Calculated properties

Task: estimate the LDA result for a 2D form of Ge<sub>4</sub>SSe<sub>3</sub> (space group P2<sub>1</sub>/m) (3 layers).
Answer: conduction band minimum below the vacuum level 4.0 eV

Q: What does HISS give for the (11-20) surface of MgCd<sub>2</sub>ZnS<sub>4</sub> (space group R3m) (6.0 Å film)?
A: The conduction band minimum below the vacuum level is 3.3 eV.

Q: What does N12-SX give for the (11-20) surface of MgCd<sub>3</sub>STe<sub>3</sub> (space group P3m1) (11.1 Å film)?
A: The conduction band minimum below the vacuum level is 3.2 eV.

Task: estimate the LDA result for the (100) surface of Ga<sub>5</sub>PAs<sub>4</sub> (space group Imm2) (6.0 Å film).
Answer: conduction band minimum below the vacuum level 5.0 eV

Task: estimate the GGA-PBEsol result for the (010) surface of SbAlTe<sub>3</sub> (space group P2<sub>1</sub>/m) (8.1 Å film).
Answer: conduction band minimum below the vacuum level 4.2 eV

Task: estimate the GGA-PBEsol result for the (100) surface of GeSc2Te4 (space group I-4m2) (5.9 Å film).
Answer: conduction band minimum below the vacuum level 4.3 eV

Task: estimate the rVV10 result for the (001) surface of SrZrO3 (space group C2/c) (11.1 Å film).
Answer: conduction band minimum below the vacuum level 2.2 eV

Task: estimate the r2SCAN+D3(BJ) result for the (110) surface of YTaN<sub>2</sub>O (space group Pmc2<sub>1</sub>) (12.5 Å film).
Answer: conduction band minimum below the vacuum level 3.3 eV

Task: estimate the HSE06 result for the (100) surface of LiCdPSe<sub>4</sub> (space group I-4) (15.4 Å film).
Answer: conduction band minimum below the vacuum level 3.6 eV

Q: What does HSE06 give for the (11-20) surface of Al<sub>2</sub>NP (space group R3m) (3.5 Å film)?
A: The conduction band minimum below the vacuum level is 2.8 eV.

Task: estimate the r2SCAN+rVV10 result for the (100) surface of MgMnCu2S4 (space group I-42m) (8.0 Å film).
Answer: conduction band minimum below the vacuum level 4.9 eV

Task: estimate the r²SCAN result for the (100) surface of Ag<sub>3</sub>BrI<sub>2</sub> (space group Imm2) (11.3 Å film).
Answer: conduction band minimum below the vacuum level 4.1 eV

Task: estimate the r²SCAN result for the (100) surface of GaAl<sub>2</sub>N<sub>3</sub> (space group I-4m2) (9.4 Å film).
Answer: conduction band minimum below the vacuum level 3.1 eV

Task: estimate the MVS result for a 2D form of MoSSe (space group Pnnm) (2 layers).
Answer: conduction band minimum below the vacuum level 4.2 eV

Task: estimate the HSE06 result for the (010) surface of InBNP (space group Cm) (6.0 Å film).
Answer: conduction band minimum below the vacuum level 3.6 eV

Task: estimate the r2SCAN+SOC result for the (11-20) surface of CuGeAsS (space group R3m) (3.8 Å film).
Answer: conduction band minimum below the vacuum level 4.2 eV

Task: estimate the r²SCAN result for the (001) surface of Ba<sub>2</sub>Si (space group Pnma) (5.0 Å film).
Answer: conduction band minimum below the vacuum level 1.7 eV

Task: estimate the rev-vdW-DF2 result for a 2D form of Sn<sub>4</sub>Ge<sub>4</sub>Se<sub>5</sub>Te<sub>3</sub> (space group Pm) (2 layers) (remark: doubtful).
Answer: conduction band minimum below the vacuum level 4.0 eV

Experiment gives BeO (P63mc) an electron affinity of 1.5 eV.
Task: estimate the HSE06 result for the (110) surface of zinc-blende BeO (8.1 Å film).
Answer: conduction band minimum below the vacuum level 1.0 eV

Q: What does HSE06 give for the (001) surface of AgNiO<sub>2</sub> (space group C2/c) (7.4 Å film)?
A: The conduction band minimum below the vacuum level is 4.8 eV.

Q: What does TASK give for the (010) surface of Mn<sub>3</sub>ReO<sub>6</sub> (space group P2<sub>1</sub>/c) (10.5 Å film) (remark: not the ground state; doubtful)?
A: The conduction band minimum below the vacuum level is 4.6 eV.

Task: estimate the r2SCAN+rVV10 result for the (010) surface of LiPoO<sub>2</sub>Br (space group P2<sub>1</sub>/m) (4.1 Å film).
Answer: conduction band minimum below the vacuum level 3.7 eV

Q: What does HSE06 give for the (100) surface of SrMg2Sn2 (space group P4/nmm) (7.1 Å film)?
A: The conduction band minimum below the vacuum level is 2.8 eV.

Q: What does WC give for the (100) surface of SrMgZn<sub>2</sub>F<sub>8</sub> (space group Cmmm) (10.1 Å film)?
A: The conduction band minimum below the vacuum level is 4.3 eV.